First-principles data

DFT-r2SCAN predicts that intermetallic Y2Rh2Ga [Immm] (remark: metallic, and in good metals electrons carry most of the heat) has a bulk over shear modulus of 3.34, a longitudinal sound speed of 4.60 km/s, a transverse sound speed of 2.13 km/s, a mean sound speed of 2.40 km/s, a Debye temperature of 263 K and a minimum lattice thermal conductivity of 0.67 W/(m K).